## NaSnC8 in P-3m1
r2SCAN+rVV10 results
heat of formation: 0.0 eV per atom

## rhombohedral ZnGdPO in R-3m
r2SCAN meta-GGA results
heat of formation: -2.0 eV per atom

## rhombohedral WCdPb2O6 in R3
r2SCAN meta-GGA results
heat of formation: -1.7 eV per atom

## monoclinic MnCuP2S6 in C2
r2SCAN+rVV10 results
heat of formation: -0.5 eV per atom

## tetragonal Na5RbO3 in I-4m2
r2SCAN meta-GGA results
heat of formation: -1.3 eV per atom

## tetragonal CuFeSb in P4/nmm
r2SCAN meta-GGA results
heat of formation: 0.0 eV per atom

## RbCu2F7 in Cmmm
r2SCAN meta-GGA results
heat of formation: -2.0 eV per atom

## tetragonal MnLi2H4 in I4/mmm
r2SCAN meta-GGA results
heat of formation: -0.2 eV per atom